Computed values

An O atom (bonded to 1 Ga and 3 Zn at 1.94 to 2.11 Å) in InGaZnO4 quenched into the amorphous state at 270 K ps⁻¹ (quenched structure 7, no defects) was studied in DFT-r2SCAN (remark: such values missed their lab check; a learned potential made the glass), where its oxygen-17 quadrupolar coupling C_Q equals -2.41 MHz and its EFG tensor asymmetry equals 0.66.